Simulation summary

Calculations on trigonal Ga4TeSeS2 (P3m1, #156) (ε_biax = -1% in the (0001) plane) with r2SCAN+D3(BJ) yield a theoretical smallest direct gap of 0.781 eV.